Computed values

crystal; case; theory; remark; result
melt-quenched amorphous InGaZnO4 (quench rate 3 K/ps); "O atom (bonded to 1 In, 1 Ga and 1 Zn; 3.51 Å from the defect) at interstitial H (charge -1; as a hydroxyl; nearest metals Ga at 2.6 Å, Ga at 2.6 Å, Zn at 3.1 Å, Zn at 3.1 Å and Zn at 3.2 Å)"; HSE06 on r2SCAN geometries; "such values missed their lab check; a learned potential made the glass; metals trap two of the electrons, and in HSE06 such forms are almost never as stable as charge +1; includes a lasting rearrangement of the glass"; C_Q(¹⁷O) -2.33 MHz
(101) surface of α-cristobalite SiO2 with a single-silanol density of 4.9 nm⁻²; "O atom (in C2HO3Ru; bonded to C; one of 2 alike) of the adsorbed product of the step O-Ru(C5H5)(CO)2* + H2O → O-Ru(OH)(CO)2* + CpH (earlier: RuCpEt(CO)2 binds at O-H and loses Et as C2H6), coverage 0.61 × 10¹⁴ cm⁻²"; r2SCAN ΔSCF on r2SCAN+rVV10 geometries; "its lab check passed, but had no case like this; the product may have lower forms"; "O 1s binding energy (referenced to the vacuum level of the adsorbate-free surface, calibrated to one measured line) 540.05 eV; O 1s binding energy shift relative to the substrate peak 2.08 eV; O 1s initial-state shift vs. the substrate line 2.47 eV; O 1s core-level shift from the substrate line (final-state part only) -0.39 eV"